First-principles data

formula	space group	functional	result	experiment
ScLiGeSe3	P21/m	r2SCAN+rVV10 shifted to the HSE06 gap	refractive index for 589 nm light polarised at an angle of 31° to the a-axis 2.96; refractive index n for 589 nm light polarised at 21° to the c axis 3.50; refractive index nb at 589 nm 3.68	-
NpAg2Ba2S5	C2/m	r2SCAN+rVV10 shifted to the HSE06 gap	refractive index for 589 nm light polarised at an angle of 5° to the a-axis 2.63; refractive index nb at 589 nm 2.71; index of refraction at 589 nm almost perpendicular to the ab-plane 2.79	-
SnAgSbTe3	P21/m	r2SCAN+rVV10 shifted to the HSE06 gap	refractive index nb at 589 nm 4.02; refractive index for 589 nm light polarised at an angle of 5° to the a-axis 3.57; index of refraction at 589 nm almost perpendicular to the ab-plane 4.96	-
UTl2O2Cl4	C2/m	r2SCAN+rVV10 shifted to the HSE06 gap	refractive index n for 589 nm light polarised at 47° to the c axis 1.99; refractive index nb at 589 nm 2.04; refractive index for 589 nm light polarised at an angle of 38° to the a-axis 2.05	-
Ba2Sc2B4O11	C2/c	r2SCAN shifted to the HSE06 gap	refractive index n for 589 nm light polarised at 35° to the c axis 1.76; refractive index nb at 589 nm 1.78; refractive index for 589 nm light polarised at an angle of 24° to the a-axis 1.79	-
Rh2SrP2	P3221	r2SCAN shifted to the HSE06 gap	n(E ⊥ c) at 589 nm 3.87; nc(589 nm) 2.72	-
AuLaBaTeSe2	Cmcm	r2SCAN+rVV10 shifted to the HSE06 gap	index of refraction for a-polarized light (589 nm) 3.15; refractive index nb at 589 nm 3.00; nc(589 nm) 3.07	-
Ti2MnNa3Te6	C2/m	r2SCAN+rVV10 shifted to the HSE06 gap	refractive index for 589 nm light polarised at an angle of 38° to the a-axis 3.05; refractive index nb at 589 nm 3.06; refractive index n for 589 nm light polarised at 20° to the c axis 3.17	-
C6H8N4O6S2	C2/c	r2SCAN+rVV10 shifted to the HSE06 gap	refractive index for 589 nm light polarised at an angle of 36° to the a-axis 1.57; refractive index n for 589 nm light polarised at 27° to the c axis 1.84; refractive index nb at 589 nm 1.87	-
CaP3	C2/m	r2SCAN shifted to the HSE06 gap	refractive index n for 589 nm light polarised at 31° to the c axis 3.61; refractive index for 589 nm light polarised at an angle of 47° to the a-axis 3.76; refractive index nb at 589 nm 3.79	-
TlICl2	P63/mmc	r2SCAN+rVV10 shifted to the HSE06 gap	n(E ⊥ c) at 589 nm 1.75; nc(589 nm) 2.35	-
VCe2Rb2Se6	C2/m	r2SCAN+rVV10 shifted to the HSE06 gap	refractive index n for 589 nm light polarised at 4° to the c axis 2.64; refractive index at 589 nm for light polarized almost perpendicular to the bc plane 2.88; refractive index nb at 589 nm 3.03	-
AgNO3	R3m	r2SCAN shifted to the HSE06 gap	n(E ⊥ c) at 589 nm 1.99; nc(589 nm) 1.61	AgNO3 (Pbca): refractive index = 1.744 (293 K), refractive index = 1.729 (at 589 nm)
grossite (Al4CaO7)	-	r2SCAN shifted to the HSE06 gap	refractive index nb at 589 nm 1.61; refractive index n for 589 nm light polarised at 36° to the c axis 1.62; refractive index for 589 nm light polarised at an angle of 44° to the a-axis 1.63	refractive index = 1.64 (single crystal, approximate, 0.4% Nd)
CuBaP	P-6m2	r2SCAN shifted to the HSE06 gap	n(E ⊥ c) at 589 nm 5.50; nc(589 nm) 4.48	-
ZnTlKBr4	P21/m	r2SCAN+rVV10 shifted to the HSE06 gap	refractive index nb at 589 nm 1.93; refractive index at 589 nm normal to the bc plane 1.94; nc(589 nm) 1.99	-